trirhenium nonaiodide (space group #11), tellurium replacing iodine (TeI), site 4f at 0.15 0.59 0.98; HSE06 hybrid DFT; trap level E_t − E_v (0/+): 0.09 eV; trap depth E_c − E_t (0/+): 1.24 eV; trap level E_t − E_v (-/0): 1.04 eV; trap depth E_c − E_t (-/0): 0.30 eV
CaYCuSe3 (space group Cmcm), (010) surface, ending in Ca over 2 Se; r2SCAN meta-GGA; occupied surface-state energy relative to the VBM: 0.21 eV; directionally averaged tensile surface stress: -0.8 N/m
HfZrO4 (space group Pc), Ga on Hf's site next to Y on Hf's site, an ordered alloy; PBE0 (remark: some electrons of Ga_Hf–Y_Hf(-4) may be the host's own; the host may rearrange around Ga_Hf–Y_Hf(-4)); trap level E_t − E_v (4-/2-): 5.87 eV
CsCoCl₃·2H₂O(100) slab (space group #54), terminated by CsCl over H and, on the other side, terminated by H over Cl; r2SCAN+U; surface energy averaged over both terminations: 0.24 J/m2; mean tensile surface stress τ (in-plane average): 0.3 N/m
Ti₂Bi₂Sr₂OF₂(103) slab (space group #139), terminated by Bi over F, Sr, Ti, Sr, F, Bi and TiO and, on the other side, terminated by TiO over Bi; r2SCAN meta-GGA; surface energy averaged over both terminations: 0.72 J/m2; mean tensile surface stress τ (in-plane average): 1.1 N/m
xenotime yttrium(III) phosphate, magnesium replacing yttrium (MgY); r2SCAN with HSE06 band edges (remark: further charges may be stable); ZPL of the conduction-band-to-defect transition (initial charge state 0): 6.46 eV; relaxation energy E_rel (electron capture, initial charge 0): 1.35 eV; mean phonon energy E_ph for capture of an electron by the 0 charge state: 77 meV; lower limit of the Huang-Rhys parameter for electron capture at q = 0: 17.5; classical barrier for electron capture by multiphonon emission at a center of charge 0: 4.83 eV; luminescence peak if a centre of charge 0 captures an electron radiatively: 5.11 eV
ThSrRb₂S₄ (space group #10), strontium vacancy defect (VSr); r2SCAN+rVV10 with HSE06 band edges (remark: further charges may be stable); no. of unpaired e⁻ (charge +3): 1; no. of unpaired e⁻ (charge +2): 0.00; no. of unpaired e⁻ (charge -1): 1; no. of unpaired e⁻ (charge -2): 0.00
SnGa₂MgAs₄ (space group #121), antimony replacing tin (SbSn); r2SCAN+rVV10 with HSE06 band edges; trap level E_t − E_v (0/+): 1.13 eV; trap depth E_c − E_t (0/+): 0.03 eV
ordered CdSiAs₀.₅P₁.₅ (space group #5), cadmium vacancy defect (VCd); DD-RSH-CAM; trap level E_t − E_v (2-/-): 0.57 eV; trap depth E_c − E_t (2-/-): 1.36 eV
Mn₂CaAs₂ (space group #164), Ca–Mn exchange defect, charge: 0; r2SCAN meta-GGA; E_f (close antisite pair): 2.43 eV
ordered Ta₀.₂Nb₀.₈C(011) slab (space group #71), terminated by half a plane of C over Nb, C, Nb, C and Ta; r2SCAN meta-GGA; specific surface energy: 2.1 J/m2
hexagonal boron nitride, boron–beryllium defect pair (BN–BeB); HSE06 hybrid DFT; binding energy ((B_N-Be_B)⁰ from B_N⁰ + Be_B⁰, energy cost of separating the pair): 2.22 eV; binding energy ((B_N-Be_B)⁻ from B_N⁰ + Be_B⁻, energy cost of separating the pair): -0.03 eV; binding energy ((B_N-Be_B)²⁻ from B_N⁻ + Be_B⁻, energy cost of separating the pair): -1.02 eV